DFT results

formula; symmetry; system; functional; remark; result
Ca:ZrO2 in the antipolar Pbca phase, 6.25 cation% Ca, with compensating V_O on 3.12% of O sites; -; clamped to the polar phase's (111) plane at 0% biaxial strain, in its own lowest orientation, one quasi-random Zr30Ca2O62 cell; r2SCAN+rVV10; -; "average Bader charge per Ca atom 1.59 e; average Bader charge per Zr atom 2.68 e; average Bader charge per O atom -1.35 e"
amorphous SiO2 with 4.1 OH per nm²; -; "reaction O-H* + O-Co(iPr-amd)* → (O)2Co* + HiPr-amd (later ligand exchange; following O-H* + Co(iPr-amd)2 → O-Co(iPr-amd)* + HiPr-amd; the grafted Co is bonded to one O of the surface; iPr-amd = N,N'-diisopropylacetamidinato), 1.45 nm² cell"; ωB97M-V//r2SCAN+rVV10; "r2SCAN+rVV10 missed its lab check on barriers; a spin crossing wasn't calculated; may be largely strain; one patch of a glass that a learned potential made; the reference surface isn't in its lowest form"; "ΔE‡ (from the start of the path) 0.10 eV; energy barrier of the reverse surface reaction, from adsorbed products 0.90 eV; effective energy barrier including the desorption step (largest climb from any state to any later state) 2.36 eV"
amorphous In-Ga mixed oxide with a molar In-to-Ga ratio of 2:1; -; "In atom (bonded to 5 O; 3.01 Å from the defect) at interstitial H (charge +1; as a hydroxyl; nearest metals In at 2.5 Å, In at 2.6 Å, In at 2.8 Å, Ga at 2.9 Å and In at 3.0 Å)"; LAK on r2SCAN geometries; "such values missed their lab check, which had only other elements; a learned potential made the glass; includes a lasting rearrangement of the glass"; ¹¹⁵In NMR quadrupolar coupling parameter C_Q -143 MHz
clean Al(111); -; gain peak (mostly the umbrella of CH3 bonded to Al) in the infrared difference spectrum (after less before, reacting groups only, field normal to the surface, 20 cm-1 line width) of the step SiMe3* → SiMe2* + Me* (earlier: SiMe3(NMe2) dissociates at its bond to NMe2), 1.1 nm² cell; r2SCAN+rVV10; "not checked against measurements; the product may have lower forms"; IR band strength gained per cell, quoted for a single line with the same peak height 3.7 km/mol
an extra S atom in amorphous Ta4N5; -; in one cell, at the most stable site, with nearby atoms Ta 2.44, Ta 2.51, Ta 2.59, Ta 2.69, N 2.78, Ta 3.07 Å away; r2SCAN; "a most stable site has a host atom moved to another place, and a lower one may have been missed; a learned potential made the glass"; "QTAIM charge on S -1.15 e; approximate partial molar volume of sulfur (per atom) 11.1 Å³; largest displacement of any host atom (here N) 2.77 angstrom"
the aqueous cleavage of the Hf-O bond of Hf(OH)3-OSi(OH)3 (a cluster model of a silicate of Hf) by HF; -; 3 further explicit waters, etchant at 1 mol/L, a path on which the metal first binds the new group; PBE0-D3(BJ)/SMD//B3LYP-D4; "this method missed its lab check; the metal has fewer neighbors than in many solids, so may react far more easily than its film; the metal may hold too few waters; ωB97M-V's barriers on metals are below measured ones; forms with a further bridge, which can be much lower, were left out"; "Gibbs free energy barrier at 25 °C (largest rise from the reactants or any preceding minimum) 60.6 kJ mol⁻¹; lg(k/s⁻¹) per bond from Eyring theory at 25 °C and c(etchant) = 1 mol/L 2.2"
bilayer of ZrSSe (Se-Zr-S from the bottom) on GaSe sliding from AbbA BcA to AbbA CaB stacking; -; sites lettered from the bottom, anions in capitals, strained to a common lattice; optB86b-vdW; not checked against measurements; "unit cell length a 3.741 angstrom; change in the electrostatic potential rise from the vacuum below to the vacuum above 118.7 mV; switchable 2D polarization (half the absolute change in out-of-plane dipole moment per unit area) 0.526 pC/m"
hydroxylated m-HfO2(-111) with terminal and bridging OH coverages of 2.3 and 2.3 nm⁻²; -; "C atom (in C2H6Al; bonded to 3 H and Al) of the adsorbed product of the step O-H* + AlMe3 → O-AlMe2* + CH4, coverage 0.76 per nm²"; r2SCAN ΔSCF on r2SCAN+rVV10 geometries; "its lab check passed, but had no case like this; the product may have lower forms"; BE(C 1s) relative to E_vac of the surface prior to adsorption (single-line experimental calibration) 288.36 eV
an O vacancy holding one H in amorphous In-La oxide (In:La = 5:1); -; Fermi level at the conduction band minimum, against ½O2 and ½H2; DD-PBE0; "a learned potential made the glass; not checked against measurements"; std. dev. of formation energy over sites, q = +1 0.28 eV
Ge; -; defect pair of a vacancy and Bi on a lattice site, at the measured lattice, charge 0, spin 1/2, about Cs symmetry, nucleus: Ge with 4 Ge at 2.45 to 2.48 Å, 4.2 Å from the atom with the most spin, mean of 2 alike; HSE06; "probably depends on the cell's size; sensitive to the k-mesh; rough, as it's sensitive to the k-mesh; the isotropic part lacks core polarization"; "⁷³Ge Fermi contact hyperfine interaction -3.56 MHz; ⁷³Ge axial hyperfine parameter b (defined by A∥ = a + 2b) -1.45 MHz"
cubic diamond (C); -; defect pair of an interstitial H atom and S on a lattice site, net spin 1 μB at charge 0 and 0 μB at charge -1; DD-r2SCAN; -; "mass-weighted lattice relaxation ΔQ between the 0 and -1 charge states 0.74 amu^½ Å; peak atomic displacement for the 0/-1 charge-state pair 0.10 angstrom"
alpha-Al2O3; -; La substitutional on Al, net spin 1 μB at charge +1 and 0 μB at charge 0; DD-r2SCAN; -; "mass-weighted lattice relaxation ΔQ between the +1 and 0 charge states 2.26 amu^½ Å; peak atomic displacement for the +1/0 charge-state pair 0.21 angstrom"
clean Ta(110); -; "surface Ta atom (bonded to 10 Ta, and to C and O of the adsorbate; 0.1 Å above the adsorbate-free surface's top heavy atom; one of 3 alike) beside reacted CO2 (split into CO (on Ta) and O (on Ta)), coverage 0.81 per nm²"; PBEsol ΔSCF on r2SCAN+rVV10 geometries; other products may be lower; "EB(Ta 4f7/2) (EF = 0, calibrated to one experimental line) 22.21 eV; tantalum 4f7/2 core-electron binding energy shift (ΔCEBE) from the same level in the substrate 0.64 eV"
IrO2; P42/mnm; In diffusion by exchange with a vacancy, on Ir's site, paired with a vacancy of Ir; PBEsol on r2SCAN geometries; "not checked against measurements; activation energies built on it missed their lab check"; "diffusion barrier along [1-10] 4.61 eV; upper estimate of the hopping barrier for two-dimensional migration within the (001) plane 4.69 eV; upper limit on the migration energy for diffusion in all three dimensions 4.82 eV; highest saddle-point energy for solute jumps, relative to the most stable solute–vacancy pair 2.50 eV"
CH3CH(CH3)OH* → CH3CH(CH3)O* + H* on Mo(110) precovered with 1.8 CH2CHCHCH2/nm²; -; 1.12 nm² cell; RPBE//rev-vdW-DF2; "the layer has a lower arrangement that the search missed; the reactant is unbound in this method, so this means little"; ETS − EIS, with the adsorbed reactant as initial state 0.36 eV
TaN(0001) (θ phase), NH-terminated with every next-layer N site filled by NH; -; "reaction N-Ta(NMe2)4* + H → N-Ta(NMe2)3(NMeCH2)* + H2 (hydrogen abstraction by a radical; following N-H* + Ta(NMe2)5 → N-Ta(NMe2)4* + HNMe2; the grafted Ta is bonded to one N of the surface), 0.89 nm² cell"; rev-vdW-DF2//r2SCAN+rVV10; "not checked against measurements; its electronic state is in doubt"; "activation barrier relative to the adsorbed state -0.02 eV; energy of the transition state above the separated reactants -0.21 eV; energy barrier of the reverse surface reaction, from adsorbed products 0.93 eV; effective energy barrier including the desorption step (largest climb from any state to any later state) 0.07 eV"